Simulation summary

When the initial uptake of bis(ethylcyclopentadienyl)ruthenium after the inhibitor acetic acid (100 Pa; a full layer wherever it stays) on bare Ru(0001) vs. a-SiO2 (4.1 OH/nm²) (precursor at 10 Pa) is calculated with transition-state theory on rev-vdW-DF2//r²SCAN+rVV10 (no better than guessing on published processes) (remark: this method missed its lab check on sticking probabilities; first steps on ideal surfaces, not a film's selectivity; one patch of a glass that a learned potential made; the slab has a lower form; this approach missed its lab check on selectivity; uptake on Ru(0001) is rough), the log10 of the relative uptake rate on Ru(0001) versus SiO2 at 150 °C is -10.6.